formula  space group  method  theoretical band gap [eV]
Co2Pd  P-62m  HSEsol  0.0
Ni2LaSi2  P4/nmm  MS1  0.0